According to r2SCAN meta-GGA, a Zn atom (bonded to 3 O; to 4 O without the defect; 2.28 Å from the defect) at an O vacancy (charge +2; the missing O was bonded to 2 Ga and 1 Zn; nearest metals Ga at 2.2 Å, Zn at 2.3 Å, Ga at 2.6 Å, Zn at 3.0 Å and Ga at 3.3 Å) in a-InGaZnO4 at a low density of 5.24 g/cm³ (remark: such values missed their lab check; a learned potential made the glass; the structure isn't a minimum in HSE06; includes a lasting rearrangement of the glass) has an electric quadrupole interaction constant C_Q(⁶⁷Zn) of 44.4 MHz and an EFG asymmetry parameter η of 0.23.